DFT results

Q: What does DSH give for neutral Va<sub>S</sub> (5-fold site) in CsLiMgS<sub>2</sub> [C2/m, No. 12] (30-atom cell)?
A: The computed HOMO-LUMO gap is 3.092 eV.

Task: estimate the r2SCAN+rVV10 result for LaAgO [P4/nmm, No. 129].
Answer: computed HOMO-LUMO gap 0.000 eV

Q: What does GW (G₀W₀@r2SCAN) give for a neutral H interstitial in CsNaPbF6 [P312] (27-atom cell)?
A: The computed HOMO-LUMO gap is 3.841 eV.

Q: What does r²SCAN give for neutral Se<sub>Hg</sub> (next to 4 Te) in Hg<sub>2</sub>SeTe [R3m, No. 160] (32-atom cell)?
A: The computed HOMO-LUMO gap is 0.075 eV.

Q: What does HSE06 give for a neutral Sb-on-In antisite in In2Ga4AlSb7 [Imm2] (28-atom cell)?
A: The computed HOMO-LUMO gap is 0.179 eV.

Task: estimate the HSE06 result for Mg<sub>6</sub>Cd<sub>15</sub>Sb<sub>2</sub>Te<sub>19</sub> [Cm, No. 8] (close pair).
Answer: computed HOMO-LUMO gap 1.284 eV

Task: estimate the HSE06 result for Cu substituting for Pb in beta-PbO2 [P42/mnm] (1 in 8).
Answer: computed HOMO-LUMO gap 0.000 eV

Task: estimate the HSE06 result for KH<sub>3</sub>Cu<sub>2</sub>P<sub>2</sub>O<sub>8</sub>F<sub>2</sub> [C2/m, No. 12].
Answer: computed HOMO-LUMO gap 3.941 eV and maximum site-projected spin moment 0.804 μB

Task: estimate the SCAN result for GaAl<sub>3</sub>As<sub>2</sub>Sb<sub>2</sub> [P3m1, No. 156].
Answer: computed HOMO-LUMO gap 0.000 eV

Task: estimate the HSE06 result for a neutral In vacancy (site 1 of 2) in In2GaN3 [R3] (24-atom cell).
Answer: computed HOMO-LUMO gap 0.075 eV, M<sub>tot</sub> per cell 3 μB and maximum site-projected spin moment 0.550 μB

Q: What does r²SCAN give for Sb substituting for Cd in K2CdSn [Cmcm] (1 in 8)?
A: The computed HOMO-LUMO gap is 0.000 eV.

Task: estimate the QSGW result for HfVF<sub>6</sub> [Fm-3m, No. 225].
Answer: computed HOMO-LUMO gap 7.034 eV

Task: estimate the rVV10 result for Sn<sub>Sb</sub> (site 2 of 2) in MgSb<sub>4</sub>Te<sub>7</sub> [P-3m1, No. 164] (1 in 12).
Answer: computed HOMO-LUMO gap 0.000 eV

Task: estimate the HSE06 result for Te substituting for Br in Cs2GeCl5Br [I4mm] (1 in 4).
Answer: computed HOMO-LUMO gap 1.286 eV, M<sub>tot</sub> per cell 1 μB and maximum site-projected spin moment 0.623 μB

Q: What does GGA-PBEsol give for S substituting for Te in SrPdTe [P63/mmc] (1 in 18)?
A: The computed HOMO-LUMO gap is 0.000 eV.

Q: What does r2SCAN+rVV10 give for Bi<sub>S</sub> (next to 3 Mo) in WMoS<sub>2</sub>Te<sub>2</sub> [R3m, No. 160] (1 in 8) (remark: doubtful: the moment doesn't fit the electron count, so bands are partly filled on this k-mesh)?
A: The computed HOMO-LUMO gap is 0.000 eV.